Computed values

Within HSE06@PBE, Pb3S2Se (P-3m1, No. 164) is found to have a calculated Eg (direct) of 0.603 eV.
InAlO3 (indium aluminum oxide) (R3c, No. 161) was studied in PBE+D3, where its electron effective mass equals 0.28 m_0.